Computed values

| crystal | space group | system | method | remark | result |
|---|---|---|---|---|---|
| Mg/Nb-substituted BaTiO₃ in the perovskite structure (1 Ti-site Mg and 2 Ti-site Nb per 8 f.u.) | - | lowest arrangement found, stress-free, space group Cm, pseudocubic axes a ≤ b ≤ c | r2SCAN+rVV10 | this method missed its lab check; the cell is polar, so this may be a frozen ferroelectric's response | soft-mode frequency ωs in the a direction 96 1/cm; soft-mode wavenumber along b 136 1/cm; soft TO mode frequency for E ∥ c 136 1/cm; fraction of the a-axis ionic permittivity due to the soft mode 0.72; proportion of the ionic dielectric response along b arising from the soft phonon 0.13; c-axis soft-mode contribution normalized to the c-axis ionic dielectric constant 0.13 |
| amorphous SiO2 with 4.1 OH per nm² | - | band of the Si-O stretch of OH bonded to Si (mixed with the motion of the slab's own bonds; the 2nd highest in wavenumber of 3 such; 3 modes per cell) at the reacting site after the step O-H* + O-Ru(C5H5)* → (O)2Ru* + CpH (earlier: RuCp2 binds at O-H and loses Cp as CpH), 1.5 nm² cell | rev-vdW-DF2 | such values missed their lab check in r2SCAN+rVV10; one small patch, and a learned potential made the glass; the product may have lower forms | harmonic vibrational frequency (intensity-weighted average) 934 1/cm |
| reaction Ru(PhEt)(chd)* → Ru(cyclo[CH2CHCHCHCHCH])(PhEt)* + H* on Ru(0001) precovered with 7.5 CO per nm² | - | 1.59 nm² cell, PhEt: ethylbenzene, chd: 1,3-cyclohexadiene | RPBE//rev-vdW-DF2 | the reactant is unbound in this method, so this means little; the top lies below the separated reactants or products | transition-state energy relative to the adsorbed reactant -0.68 eV |
| hexagonal La2O3 | P-3m1 | N on O's site next to a vacancy of La, charge +4, at a 4-fold site of O, C1 symmetry, local vibrational mode: the 4th highest of 6 | r²SCAN | - | proportion of the vibrational mode's kinetic energy localised on the nitrogen of the defect 0.78; modal KE fraction (O neighbour, 1.28 Å from defect N) 0.08; fraction of the mode's kinetic energy on an O atom 1.24 Å from the defect's N (larger fraction of 2 such atoms) 0.07; fraction of the mode's kinetic energy on an O atom 1.24 Å from the defect's N (smaller fraction of 2 such atoms) 0.07; tilt of the defect N atom's oscillation direction away from the c-axis 56 degrees |